{"compound": "Al3InSc2N6", "space_group": "P3m1, No. 156", "system": "constrained to the Sc2GaAl3N6 lattice", "method": "r2SCAN+rVV10", "theoretical direct band gap [eV]": 2.410}
{"compound": "CuNiRhSc", "space_group": "F-43m, No. 216", "method": "DFT-PBEsol", "V/N [Å^3/atom]": 13.5}
{"compound": "Be5HgS3Se3", "space_group": "P3m1, No. 156", "method": "DFT-PBEsol", "ε(0)": 9.9}
{"compound": "ZrV2O4", "space_group": "Imma", "system": "on the lattice of TiV2O4", "method": "optPBE-vdW", "theoretical direct band gap [eV]": 0.173}
{"compound": "Pt2Ru", "space_group": "Cmcm, No. 63", "method": "DFT-HSE06", "DOS within ~0.4 eV of E_F [states/eV per atom]": 1.086}
{"compound": "BiSbTe2I2", "space_group": "Pm, No. 6", "method": "optB88-vdW", "harmonic average of the effective mass of holes over crystal directions [m_0]": 0.664, "Hill shear modulus [GPa]": 11.52, "isotropic Young's modulus in the Voigt–Reuss–Hill (VRH) scheme [GPa]": 29.19, "Poisson's ratio from the Hill-averaged bulk and shear moduli": 0.267}
{"compound": "ordered PbS0.125Se0.375Te0.5", "space_group": "R-3m, No. 166", "method": "PET-MAD-S 1.6 (machine-learned potential)", "formation energy per atom [eV/atom]": -0.59}
{"compound": "AlGa3In3As7", "space_group": "R3m, No. 160", "system": "constrained to the In3Ga3AlSb7 lattice", "method": "DFT-r2SCAN", "mean nearest-neighbour distance [Å]": 2.685, "⟨d⟩ from the As site to its 4 NNs [Å]": 2.740}
{"compound": "Sr2Zn3Al", "space_group": "Cm", "method": "N12", "V/N [Å^3/atom]": 23.3}
{"compound": "ordered Cd0.2Zn0.8S0.4Te0.6", "space_group": "Cm, No. 8", "method": "r2SCAN+rVV10", "conduction-band effective mass [m_0]": 0.14}
{"compound": "HgZn2Rb3Cs3Te3", "space_group": "Imm2, No. 44", "method": "DFT-HSE06", "theoretical E_g [eV]": 2.41}
{"compound": "Hf3S5Te", "space_group": "P3m1, No. 156", "method": "revTPSS", "DOS within ~0.2 eV of E_F [states/eV per atom]": 0.211}
{"compound": "ordered Sn0.5Ge0.5", "space_group": "P3m1, No. 156", "system": "at 3 GPa", "method": "WC", "DOS within ~0.2 eV of E_F [states/eV per atom]": 0.147}
{"compound": "ScSbF6", "space_group": "C2/m, No. 12", "method": "DFT-r2SCAN", "mean clamped-ion dielectric constant": 2.513, "long-wavelength index of refraction (isotropic average)": 1.585}
{"compound": "Ti3S5Te", "space_group": "P31m", "method": "PBEsol+DMFT", "highest long-lived on-site d-electron moment in the paramagnetic (PM) phase [μ_B]": 0.000, "largest instantaneous d-shell magnetic moment [μ_B]": 1.462, "QP mass enhancement": 1.078}
{"compound": "Ta2VB4", "space_group": "Immm", "method": "SOGGA", "formation energy per atom [eV/atom]": -0.83}
{"compound": "ordered Ca2AsBr0.5I0.5", "space_group": "R-3m, No. 166", "system": "constrained to the Sr4As2BrI lattice", "method": "mBEEF", "theoretical E_g [eV]": 2.41}
{"compound": "Cu3Ir2Pt", "space_group": "P-6m2, No. 187", "method": "MACE-MPA-0 (machine-learned potential)", "Hill shear modulus [GPa]": 77.97, "isotropic Young's modulus in the Voigt–Reuss–Hill (VRH) scheme [GPa]": 208.9, "elastic stiffness c11 [GPa]": 384.7, "elastic stiffness c12 [GPa]": 202.8, "elastic stiffness c13 [GPa]": 126.7, "elastic stiffness c33 [GPa]": 308.7}
{"compound": "ordered GaTe0.25Se0.75", "space_group": "Pm, No. 6", "method": "r2SCAN+D3(BJ)", "formation energy per atom [eV/atom]": -0.61}
{"compound": "Pt2LaSrAs2", "space_group": "P-3m1, No. 164", "method": "DFT-HSE06", "theoretical E_g [eV]": 0.00}
{"compound": "ordered AlP0.4As0.4Sb0.2", "space_group": "R3m, No. 160", "method": "DFT-PBEsol", "lowest optical phonon frequency at Γ (imaginary shown as negative) [1/cm]": 43.76}
{"compound": "PdNiV4", "space_group": "P2/m, No. 10", "method": "DFT (LDA)", "DOS within ~0.4 eV of E_F [states/eV per atom]": 1.072}
{"compound": "Ag2InSb", "space_group": "R-3m, No. 166", "method": "MS0", "formation energy per atom [eV/atom]": 0.08}
{"compound": "YLiF4", "space_group": "P4/mmm, No. 123", "method": "GW (G0W0 from r2SCAN)", "theoretical direct band gap [eV]": 11.20, "expt.": "YLiF4 (I41/a): band gap = 10.48 eV"}
{"compound": "HgTi2I2Br2", "space_group": "C2/m, No. 12", "method": "DFT-PBEsol", "remark": "without LO-TO splitting", "highest Γ-point phonon frequency [1/cm]": 302}
{"compound": "Ba2MnCo3Sb4", "space_group": "C222", "method": "DFT-r2SCAN", "remark": "doubtful: it relaxed to a cell whose proportions differ from the given one's by over 8%", "formation energy per atom [eV/atom]": -0.42}
{"compound": "Zn3Hg2CdS6", "space_group": "P3m1, No. 156", "method": "PET-MAD-S 1.6+D3(BJ) (machine-learned potential)", "K_0 [GPa]": 67}
{"compound": "WNb5", "space_group": "C2/m, No. 12", "method": "DFT-HSE06", "theoretical E_g [eV]": 0.00}
{"compound": "Al4AgNi", "space_group": "P4/mmm, No. 123", "method": "MACE-MPA-0 (machine-learned potential)", "Hill shear modulus [GPa]": 41.11, "isotropic Young's modulus in the Voigt–Reuss–Hill (VRH) scheme [GPa]": 107.6, "elastic stiffness c11 [GPa]": 140.9, "elastic stiffness c12 [GPa]": 61.92, "elastic stiffness c13 [GPa]": 74.80, "elastic stiffness c33 [GPa]": 139.2}
{"compound": "Al2In5P4As3", "space_group": "R3m, No. 160", "method": "HISS", "theoretical E_g [eV]": 1.78}
{"compound": "CoSrO6Br", "space_group": "P312, No. 149", "system": "-0.5% uniaxial strain parallel to [0001]", "method": "DD-RSH-CAM", "theoretical E_g [eV]": 4.70}
{"compound": "GaCu2Zr", "space_group": "Fm-3m, No. 225", "method": "DFT-HSE06", "formation energy per atom [eV/atom]": -0.35}